intermetallic Sc$_3$RuIr$_2$Ga$_3$ in P$\bar{6}$2m, no. 189 / SevenNet-l3i5 (machine-learned potential) / average volume per atom 16.6 Å³ per atom
TlPbGeO3F in P-6m2 / DFT-HSE06 / average volume per atom 20.3 Å³ per atom
ordered Ca$_2$AlGeAs$_{0.5}$P$_{0.5}$ in Pm, no. 6 / MACE-MPA-0 (machine-learned potential) / average volume per atom 24.4 Å³ per atom
W$_5$Al$_2$CN$_2$ in R$\bar{3}$m, no. 166 / DFT-PBEsol / average volume per atom 12.2 Å³ per atom
RuPdAs in F-43m / DFT-PBEsol / average volume per atom 15.5 Å³ per atom
intermetallic LaZn$_4$Ga$_2$ in Cmmm, no. 65, at a pressure of 5 GPa / DFT-r2SCAN / average volume per atom 17.0 Å³ per atom
C$_6$H$_6$AlIO$_2$ in P$\bar{1}$, no. 2, at a pressure of 2 GPa / SevenNet-0+D3(BJ) (machine-learned potential) / average volume per atom 10.3 Å³ per atom
ordered Hg$_{0.6}$Mg$_{0.4}$Te in R$\bar{3}$m, no. 166 / PET-OMAD-S (machine-learned potential) / average volume per atom 26.8 Å³ per atom
intermetallic TiMoMn$_4$ in F$\bar{4}$3m, no. 216, biaxially strained by -0.8% in the (001) plane / DFT-PBEsol / average volume per atom 12.1 Å³ per atom
ordered In$_{0.5}$Ga$_{0.5}$S$_{0.25}$Se$_{0.75}$ in Pm, no. 6, biaxially strained by -3.6% in the (001) plane / HSE06+D3 / average volume per atom 25.3 Å³ per atom
chromium germanide (Cr$_3$Ge) in Pm$\bar{3}$n, no. 223, biaxially strained by -4.5% in the (111) plane / DFT-r2SCAN / average volume per atom 11.1 Å³ per atom
intermetallic Fe$_2$Ru$_9$Cu in P4/mmm, no. 123, biaxially strained by -0.75% in the (001) plane / DFT-r2SCAN (remark: doubtful) / average volume per atom 13.2 Å³ per atom